First-principles data

Compound; Space group; Case; Functional; Result
Hf2Se3; P21/m; (010) surface, 7.3 Å film; PET-MAD-S 1.6 (machine-learned potential); surface energy γ 0.87 J/m^2
Ba2LaTaO6; No. 12; -; PBEsol; "G_Hill 44.53 GPa; VRH Young's modulus 120.1 GPa; Poisson's ratio (Voigt–Reuss–Hill average) 0.348; longitudinal acoustic velocity (polycrystalline average) 5.142 km/s; polycrystalline shear wave velocity 2.481 km/s; elastic Debye temperature θD 330.5 K"